RbBe2PuCl8 (space group R-3) by r2SCAN+rVV10 => minimum Be–Cl interatomic distance 1.93 angstrom, minimum Pu–Cl interatomic distance 2.74 angstrom, minimum Rb–Cl interatomic distance 3.54 angstrom
monoclinic MoNbCa₂O₆ (space group #12) by r2SCAN+U => minimum Nb–O interatomic distance 1.98 angstrom, minimum Mo–O interatomic distance 2.09 angstrom, minimum Ca–O interatomic distance 2.32 angstrom
orthorhombic ScFeSr₂O₅ (space group #36) by r2SCAN+U => minimum Fe–O interatomic distance 1.86 angstrom, minimum Sc–O interatomic distance 2.14 angstrom, minimum Sr–O interatomic distance 2.45 angstrom
inverse Heusler GaCoFe₂ by r2SCAN => minimum Co–Ga interatomic distance 2.48 angstrom, minimum Fe–Co interatomic distance 2.48 angstrom, nearest-neighbour Fe–Fe distance 2.48 angstrom
rhombohedral Zn₂YCsCl₈ (space group #148) by r2SCAN+rVV10 => minimum Zn–Cl interatomic distance 2.18 angstrom, minimum Y–Cl interatomic distance 2.64 angstrom, minimum Cs–Cl interatomic distance 3.68 angstrom
triclinic C₁₀H₁₀AgN₃O₅ (space group #2) by r2SCAN+rVV10 => minimum O–H interatomic distance 0.99 angstrom, minimum C–H interatomic distance 1.08 angstrom, minimum O–N interatomic distance 1.23 angstrom, minimum C–N interatomic distance 1.34 angstrom, minimum C–O interatomic distance 1.34 angstrom, minimum Ag–N interatomic distance 2.13 angstrom
Sc6PdGe2 (space group P-62m) by r2SCAN => minimum Sc–Pd interatomic distance 2.73 angstrom, minimum Sc–Ge interatomic distance 2.81 angstrom
monoclinic Pt₅La₃ (space group #12) by r2SCAN => nearest-neighbour Pt–Pt distance 2.63 angstrom, minimum La–Pt interatomic distance 3.00 angstrom